Simulation summary

* PaVO<sub>5</sub> (Pnma, #62): DFT-r2SCAN heat of formation -3.2 eV/atom